Computed values

According to GGA-PBEsol, antipolar Pbca-HfO₂ with 18.8% of the host cations replaced by ytterbium and 4.69% of the oxygen sites left vacant to compensate (stress-free, Hf₂₆Yb₆O₆₁ SQS supercell, one configuration) (remark: not checked against measurements; the antipolar phase is strongly distorted; 4f levels left out) has a calculated energy band gap (counting any defect levels) of 4.07 eV. According to r²SCAN, an In atom (bonded to 5 O; 3.66 Å from the defect) at an O vacancy (charge +2; the missing O was bonded to 1 In and 3 Zn; nearest metals Zn at 2.2 Å, In at 2.2 Å, Zn at 2.4 Å, Zn at 2.5 Å and Zn at 3.3 Å) in glassy InGaZnO₄ (remark: not checked against measurements; a learned potential made the glass; without the cell's charged background, about 0.2 eV higher per unit of positive charge; with the core hole its sign may differ) has an initial-state In 1s core-level binding energy shift relative to the In average in the defect-free film of 0.23 eV and a defect-induced initial-state shift in the In 1s binding energy of the same atom of 0.28 eV. According to r²SCAN + T-matrix and Boltzmann transport, Ti on In's site in zinc-blende InAs [F-43m] (charge +1, no free-carrier scattering) (remark: this method missed its lab check on dopants that give free carriers; the defect's scattering is probably a little low; the host's gap nearly or wholly closes in this functional) has a defect density required to reduce the lattice thermal conductivity by 10% at 300 K of 1.7e+19 cm⁻³ and a defect density required to reduce the lattice thermal conductivity by 50% at 300 K of 2.5e+20 cm⁻³. At the transition-state theory on r²SCAN+rVV10 level, (tert-butyl)phosphine adsorbed on bare Si0.5Ge0.5(100), with buckled dimers (p(2×2)) (1.22 nm² cell, gas at 10 Pa) (remark: not checked against measurements; one random arrangement of the alloy) shows a log10 of the equilibrium site occupancy (fraction of sites) by the intact molecule at 250 °C, neglecting reactions of 0.0. At the r²SCAN+rVV10 level, a vacuum-separated Hf₀.₅Zr₀.₅O₂ (100) slab containing 8 cation planes and constructed from the tetragonal structure (space group P42/nmc) (indexing cell: 3.6 × 3.6 × 5.2 Å, cation order: alternating Hf/Zr planes, biaxial strain: -3%, adsorbates: none) (remark: not checked against measurements; the film left that phase as it relaxed, and what it became depends on the search) shows a surface excess stress per side of the slab, parallel to the 5.03 Å cell axis (negative if compressive) of -0.89 N/m, an excess stress per surface transverse to the 5.03 Å cell edge (positive values tensile) of 12.99 N/m and an excess shear stress abs(σ12) per slab surface (axis 1 along the 5.03 Å lattice vector) of 0.02 N/m. According to r²SCAN+rVV10, the reaction InCp → C5H4In* + H* (by C-H scission; InCp = (cyclopentadienyl)indium) on bare Mo(110) (1.12 nm² cell) (remark: this method missed its lab check on barriers; a higher saddle may lie on the way) has a ΔE‡ relative to the separated reactants of -2.38 eV. At the r²SCAN+rVV10 level, one N2 molecule in SiO₂ with an amorphous structure (lowest-energy interstitial site of one cell, centre 3.2 Å from the nearest pristine host atom, shortest contact with the host N···O 3.16 Å, static configuration) (remark: a learned potential made the glass) shows a total Bader charge of the molecule of -0.01 e, a separation of the bonded atoms in the molecule of 1.112 angstrom, a largest atomic displacement u_max (glass atoms only) of 0.01 angstrom and a ΔE_strain of the amorphous host of 0.00 eV. According to B2GP-PLYP-D3(BJ)//ωB97X-D3(BJ), the gas-phase dissociation SnMe(OH)3 → SnMe(OH)2 + OH (remark: not checked against measurements) has a dissociation energy at 0 K of 3.90 eV. According to RPBE//rev-vdW-DF2, SiH3N(CH3)2 adsorbed on Si-terminated IrSi(011) (axes b < a < c) precovered with 3.8 PF3 per nm² (1.57 nm² surface supercell) (remark: the same calculation in rev-vdW-DF2 missed its lab check on clean surfaces; a pose with a barely broken bond is lower; an adsorbed state may be short-lived; it may split as it lands) has an adsorption energy relative to that on the clean surface (positive = destabilized) of 1.36 eV. At the rev-vdW-DF2 level, Pd_6 cluster on monolayer MoS₂ (not reacted with the substrate) (remark: the same calculation in r2SCAN+rVV10 missed its lab check) shows an energy of the heaped or upright form less the flat-lying form of 0.08 eV. According to r²SCAN-D4//ωB97X-D3(BJ), the gas-phase protolysis SiCl(CH3)3 + N2H4 → SiCl(CH3)2(NHNH2) + CH4 has a 298 K reaction enthalpy of -68.0 kJ/mol. According to optB88-vdW//rev-vdW-DF2, adsorbed atomic Br on Si-terminated Mo₃Si(110) (remark: the same calculation in rev-vdW-DF2 missed its lab check) has an adsorption energy E_ads (negative = bound) of -2.93 eV and a formation energy w.r.t. HBr(g) + H₂(g) of -1.30 eV. According to CCSD(T)//ωB97X-D3(BJ), dissociative electron attachment to gas-phase SbF₂ yielding SbF⁻ + F (remark: not checked against measurements) has a 0 K thermochemical threshold energy of 3.24 eV. At the PBEsol ΔSCF on r²SCAN geometries level, the Bi_Si–Nᵢ pair in diamond cubic Si [Fd-3m] (charge +2, atom: Si with 1 N at 1.74 Å, 2 Si at 2.32 Å and 1 Bi at 2.77 Å, 1.7 Å from the defect) (remark: such values missed their lab check; one k-point can split like atoms by about 0.3 eV; the frozen core may make Si's shifts 10 to 20% too large) shows a Si 2p BE shift vs. pristine crystal of 1.47 eV. At the r²SCAN+rVV10 level, polar orthorhombic (Pca21) HfO2 with Al on 3.12% of the cation sites and V on 3.12% of the cation sites (stress-free, one quasi-random Hf30AlVO64 cell, single domain, axis 1 the long one and 3 along the polarization as counted from fluorite) (remark: not checked against measurements) shows a piezoelectric charge coefficient (d33) of -1.9 pm/V, a piezoelectric charge coefficient (d31) of -6.7 pm/V, a piezoelectric charge coefficient (d32) of -1.5 pm/V, a piezoelectric charge coefficient (d15) of -6.0 pm/V, a piezoelectric charge coefficient (d24) of 9.2 pm/V and a substrate-clamped piezoelectric response d33,f along c of -4.03 pm/V. At the r²SCAN level, a Zn atom (bonded to 4 O; 2.57 Å from the defect) at interstitial H (charge -1; as a hydroxyl; nearest metals Zn at 2.4 Å, Zn at 2.4 Å, Zn at 2.6 Å, Zn at 2.7 Å and In at 2.7 Å) in amorphous In-Ga-Zn oxide (In:Ga:Zn = 1:3:6) (remark: such values missed their lab check; a learned potential made the glass; it may ionize in a larger cell; metals trap two of the electrons, and in HSE06 such forms are almost never as stable as charge +1) shows a zinc-67 quadrupolar coupling C_Q of 25.2 MHz and an asymmetry ηQ of the quadrupole coupling tensor of 0.01. At the ωB97M-V//ωB97X-D3(BJ) level, the gas-phase dissociation Ti(OiPr)2⁻ → Ti(OiPr)⁻ + OiPr (remark: not checked against measurements) shows a 0 K dissociation energy of 4.81 eV. At the HSE06 on r²SCAN geometries level, an O atom (bonded to 4 In at 2.15 to 2.31 Å) (the higher in coupling of 2 such) in amorphous InZnO_x (In/Zn = 5/1) (pristine, quenched model 1) (remark: such values missed their lab check; a learned potential made the glass) shows a C_Q (e²qQ/h) of ¹⁷O of 3.05 MHz. According to ωB97X-D3(BJ), the gas-phase reaction WF6 + SiCl(OSiH3)3 → WClF5 + SiF(OSiH3)3 (second reactant: a molecular model of a chloride; surface modeled: silica) has an activation entropy at 298 K and 1 bar relative to the separated reactants on the singlet surface of -208.7 J/(mol K) and a ZPE(TS) − ΣZPE(isolated reactants) for the singlet path of 5.4 kJ/mol. According to optB88-vdW//rev-vdW-DF2, 1,3-CHD/Rh(111) (1.01 nm² cell, chd: 1,3-cyclohexadiene) (remark: not checked against measurements) has a mean adsorption energy per adsorbate at 1.0 per nm² (negative values mean binding) of -2.30 eV, a mean adsorption energy per adsorbate at 2.0 per nm² (negative values mean binding) of -2.15 eV and a mean adsorption energy per adsorbate at 3.0 per nm² (negative values mean binding) of -2.04 eV. According to PBEsol on r²SCAN geometries, an Mo atom dissolved interstitially in amorphous Ru₅₀Zr₅₀ (relaxed from the largest voids, site-averaged) (remark: the same calculation in r2SCAN missed its lab check; a learned potential made the glass; some hops end in hardly any well; other atoms move most in some hops; some hops don't start from their lowest state; single hops understate the barrier to diffusion) has an energy barrier of the most facile single hop of 1.01 eV. At the transition-state theory on rev-vdW-DF2//r²SCAN+rVV10 level, the reaction Hf(NEtMe)4 → Hf(NEtMe)3* + NEtMe* (Hf(NEtMe)4 = tetrakis(ethylmethylamido)hafnium) at a full inhibitor layer of acetylacetone (enol) (bound by Hacac → C5H7O2* + ½ H2; 2.7 per nm²), less one molecule per cell, on Cu(111) (clean surface) (supercell area 1.48 nm², p_gas = 10 Pa) (remark: not checked against measurements; an unconfirmed saddle; the inhibitors move aside, over an unknown barrier; the product can fall back, so it assumes a further step that takes 1 s; with estimated vibrations) shows a log10 of the site-normalised net rate (s⁻¹) at 150 °C, parallel reactions not considered of -25.0, a log10 of the site-normalised net rate (s⁻¹) at 250 °C, parallel reactions not considered of -23.4 and a log10 of the site-normalised net rate (s⁻¹) at 350 °C, parallel reactions not considered of -22.3. According to ωB97M-V//ωB97X-D3(BJ), the gas-phase dissociation TiCl(NH2)2⁻ → TiCl(NH2)⁻ + NH2 (remark: not checked against measurements; a ground state's spin is unsure) has a 0 K dissociation energy of 3.66 eV. At the B2GP-PLYP-D3(BJ)//ωB97X-D3(BJ) level, gaseous Si(SiH3)2 (name: bis(silyl)silicon) shows a vertical IE of 8.52 eV and an IP_ad of 7.71 eV.